Calculated properties

## lutetium nickelate (P2_1/c)
r2SCAN+U results
computed band gap: 0.45 eV

## NaCuHf2Se5 (Cmcm)
HSE06 results
computed band gap: 1.26 eV

## SrEr2O4 (Pnma)
DD-r2SCANH results
remark: 4f levels left out
computed band gap: 6.54 eV

## BaCd2O3 (Pmmn)
DD-r2SCANH with spin-orbit coupling results
computed band gap: 2.42 eV

## Ca7Tl3N2 (Cmmm)
r2SCAN results
computed band gap: 0.00 eV

## Cs10BiAsS8Cl4 (Imm2)
HSEsol results
computed band gap: 2.41 eV

## Na3CuSe2 (R-3c)
HSE06 results
computed band gap: 2.89 eV

## CrSnSbO6 (P42nm)
HSE06 results
computed band gap: 3.67 eV